Formula; Space group; Method; Result
triclinic IrNb9Se20; P-1; r2SCAN+rVV10; formation enthalpy -0.89 eV atom⁻¹
(40-3) monoclinic Nb2PdTe6 surface; C2/m; r2SCAN+rVV10; E_surf 0.29 J/m^2